DFT results

rhombohedral CuAg (R3̄m, no. 166) by DFT-PBEsol => density of states N(E) averaged over approximately EF ± 0.2 eV 0.283 states/eV per atom, average Fermi velocity 12.25 10⁵ m/s
tetragonal ordered Ta₀.₅Nb₀.₅Ru(110) (P4/mmm, no. 123), thickness t = 8.6 Å by DFT (r2SCAN) => density of states N(E) averaged over approximately EF ± 0.2 eV 0.879 states/eV per atom
TaSnS4 (P2/m), sheet, 2 layers by DFT (LDA) => density of states N(E) averaged over approximately EF ± 0.2 eV 0.400 states/eV per atom
trigonal Pb₃C₂Ge(112̄0) (P3m1, no. 156), thickness t = 6.0 Å by DFT (r2SCAN) => density of states N(E) averaged over approximately EF ± 0.2 eV 0.238 states/eV per atom
CoAl (Pmmn), (100) surface, 9.4 Å film by DFT-PBE => density of states N(E) averaged over approximately EF ± 0.2 eV 0.983 states/eV per atom, spin polarization near the Fermi level -22.72 %, max. atomic spin moment ms 1.029 μ_B
damiaoite (In₂Pt), (111)-oriented surface, thickness t = 14.9 Å by DFT-PBE => density of states N(E) averaged over approximately EF ± 0.2 eV 0.466 states/eV per atom
Ta₂O₅ (tantalum(V) oxide), (010)-oriented slab, thickness ≈ 13 Å, Se substituted for the outermost O by WC => density of states N(E) averaged over approximately EF ± 0.2 eV 0.384 states/eV per atom
hexagonal Al₆ThLu (P6̄m2, no. 187) by DFT-PBEsol => density of states N(E) averaged over approximately EF ± 0.2 eV 0.247 states/eV per atom
orthorhombic NbTaAsP(010) (Imm2, no. 44), thickness t = 10.2 Å by DFT-PBE => density of states N(E) averaged over approximately EF ± 0.2 eV 0.563 states/eV per atom
trigonal Mn₂CaPAs (P3m1, no. 156) by DFT (r2SCAN) => density of states N(E) averaged over approximately EF ± 0.2 eV 0.554 states/eV per atom, spin polarization near the Fermi level -2.23 %, max. atomic spin moment ms 2.441 μ_B
hexagonal MoB₂ (molybdenum diboride) (P6₃/mmc, no. 194), (101̄0)-oriented surface, thickness t = 7.6 Å by DFT (LDA) => density of states N(E) averaged over approximately EF ± 0.2 eV 0.339 states/eV per atom
tetragonal ZrCo₂Si₂(100) (I4/mmm, no. 139), thickness t = 5.6 Å by DFT (LDA) => density of states N(E) averaged over approximately EF ± 0.2 eV 1.035 states/eV per atom
rhombohedral NiGe (nickel monogermanide) (R3̄m, no. 166), (112̄0)-oriented surface, thickness t = 5.6 Å by DFT (LDA) => density of states N(E) averaged over approximately EF ± 0.2 eV 0.581 states/eV per atom
tetragonal TlNi₂S₂(101) (I4/mmm, no. 139), thickness t = 7.1 Å by DFT (LDA) => density of states N(E) averaged over approximately EF ± 0.2 eV 0.942 states/eV per atom
orthorhombic WMnSi₂(010) (Amm2, no. 38), thickness t = 6.0 Å by DFT-PBEsol (remark: doubtful) => density of states N(E) averaged over approximately EF ± 0.2 eV 1.323 states/eV per atom
orthorhombic VWO₄ (Cmmm, no. 65) by DFT-PBE => density of states N(E) averaged over approximately EF ± 0.2 eV 0.442 states/eV per atom, spin polarization near the Fermi level 59.08 %, Voigt–Reuss–Hill shear modulus 111.4 GPa, polycrystalline Young's modulus (Hill) 285.6 GPa, max. atomic spin moment ms 1.675 μ_B
Ru₂TiTa, (110)-oriented slab, thickness t ≈ 9 Å by DFT-PBE => density of states N(E) averaged over approximately EF ± 0.2 eV 0.732 states/eV per atom
trigonal Al₂Zn(101̄0) (P3̄m1, no. 164), thickness t = 12.1 Å by r2SCAN+D4 => density of states N(E) averaged over approximately EF ± 0.2 eV 0.325 states/eV per atom
trigonal Nb₂TaHfN₄ (P3m1, no. 156) by DFT-PBE => density of states N(E) averaged over approximately EF ± 0.2 eV 0.198 states/eV per atom
SbAs (R3m), (11-20) surface, 18.3 Å film by DFT (LDA) => density of states N(E) averaged over approximately EF ± 0.2 eV 0.203 states/eV per atom
B2 rhodium aluminide(110) (Pm3̄m, no. 221), thickness t = 4.2 Å by DFT-PBEsol => density of states N(E) averaged over approximately EF ± 0.2 eV 0.577 states/eV per atom
orthorhombic TaTiSi₂(100) (Immm, no. 71), thickness t = 7.1 Å by DFT-PBE => density of states N(E) averaged over approximately EF ± 0.2 eV 0.650 states/eV per atom
trigonal VS₂ (vanadium(IV) sulfide) (P3̄m1, no. 164) by r2SCAN+D3(BJ) => density of states N(E) averaged over approximately EF ± 0.2 eV 0.728 states/eV per atom, average Fermi velocity 3.109 10⁵ m/s
ε-tantalum mononitride(101̄0) (P6̄2m, no. 189), thickness t = 16.6 Å by DFT-PBE => density of states N(E) averaged over approximately EF ± 0.2 eV 0.243 states/eV per atom